Calculated properties

ωB97M-V//ωB97X-D3(BJ) predicts that gaseous GeMe2F (name: fluorodimethylgermanium) has a Ge 4p share of the extra electron's orbital in the relaxed anion of 46 %, a Ge 4s share of the extra electron's orbital in the relaxed anion of 22 %, a C 2p share of the extra electron's orbital in the relaxed anion of 14 %, a H 1s share of the extra electron's orbital in the relaxed anion of 6 %, a F 2p share of the extra electron's orbital in the relaxed anion of 5 % and a root-mean-square radius of the extra electron's orbital in the relaxed anion of 1.9 Å.
ωB97M-V//ωB97X-D3(BJ) predicts that gaseous GeMe2(CF3) (name: dimethyl(trifluoromethyl)germanium) has a Ge 4p share of the extra electron's orbital in the relaxed anion of 55 %, a Ge 4s share of the extra electron's orbital in the relaxed anion of 21 %, a C 2p share of the extra electron's orbital in the relaxed anion of 12 %, a H 1s share of the extra electron's orbital in the relaxed anion of 6 % and a root-mean-square radius of the extra electron's orbital in the relaxed anion of 1.9 Å.
ωB97M-V//ωB97X-D3(BJ) predicts that gaseous GeMeF (name: fluoro(methyl)germanium) has a Ge 4p share of the extra electron's orbital in the relaxed anion of 91 %, a F 2p share of the extra electron's orbital in the relaxed anion of 4 % and a root-mean-square radius of the extra electron's orbital in the relaxed anion of 2.1 Å.
ωB97M-V//ωB97X-D3(BJ) predicts that gaseous GeH2Ph (name: dihydrido(phenyl)germanium) has a Ge 4p share of the extra electron's orbital in the relaxed anion of 62 %, a Ge 4s share of the extra electron's orbital in the relaxed anion of 17 %, a C 2p share of the extra electron's orbital in the relaxed anion of 11 %, a H 1s share of the extra electron's orbital in the relaxed anion of 8 % and a root-mean-square radius of the extra electron's orbital in the relaxed anion of 2.0 Å.
ωB97M-V//ωB97X-D3(BJ) predicts that gaseous GeHEt (name: ethylhydridogermanium) has a Ge 4p share of the extra electron's orbital in the relaxed anion of 96 % and a root-mean-square radius of the extra electron's orbital in the relaxed anion of 2.1 Å.
ωB97M-V//ωB97X-D3(BJ) predicts that gaseous GeEt2 (name: diethylgermanium) has a Ge 4p share of the extra electron's orbital in the relaxed anion of 94 %, a H 1s share of the extra electron's orbital in the relaxed anion of 5 % and a root-mean-square radius of the extra electron's orbital in the relaxed anion of 2.1 Å.
ωB97M-V//ωB97X-D3(BJ) gives gaseous GeMe2(tBu) (name: (tert-butyl)dimethylgermanium) a Ge 4p share of the extra electron's orbital in the relaxed anion of 58 %, a Ge 4s share of the extra electron's orbital in the relaxed anion of 18 %, a C 2p share of the extra electron's orbital in the relaxed anion of 13 %, a H 1s share of the extra electron's orbital in the relaxed anion of 7 % and a root-mean-square radius of the extra electron's orbital in the relaxed anion of 2.0 Å.
ωB97M-V//ωB97X-D3(BJ) gives gaseous Ge(hmds) (name: (bis(trimethylsilyl)amido)germanium) a Ge 4p share of the extra electron's orbital in the relaxed anion of 90 %, a N 2p share of the extra electron's orbital in the relaxed anion of 7 % and a root-mean-square radius of the extra electron's orbital in the relaxed anion of 2.1 Å.
ωB97M-V//ωB97X-D3(BJ) predicts that gaseous GeH3Br (name: bromogermane) has a Ge 4p share of the extra electron's orbital in the relaxed anion of 44 %, a Br 4p share of the extra electron's orbital in the relaxed anion of 26 %, a Ge 4s share of the extra electron's orbital in the relaxed anion of 15 %, a H 1s share of the extra electron's orbital in the relaxed anion of 11 % and a root-mean-square radius of the extra electron's orbital in the relaxed anion of 2.2 Å.